Simulation summary

hexagonal La₂O₃, oxygen–yttrium defect pair (Oᵢ–Y_La), charge -1, spin 1/2, about Cs symmetry, nucleus: La with 8 O at 2.37 to 3.21 Å, 2.39 Å from the atom with the most spin, mean of 2 alike by HSE06 (remark: this charge is never the stable one; the isotropic part lacks core polarization) -> isotropic ¹³⁹La hyperfine coupling a -17.6 MHz, axial ¹³⁹La hyperfine coupling b (A∥ = a + 2b) -1.19 MHz